1. 3C-SiC (space group F-43m, #216), Pd_C defect, in the q = +2 charge state: r²SCAN + T-matrix (remark: not checked against measurements; the defect's scattering is probably a little low; a charged defect's resonance can depend on the cell's size) lowest phonon scattering resonance frequency (sharp or broad) from phase-shift analysis 2.7 THz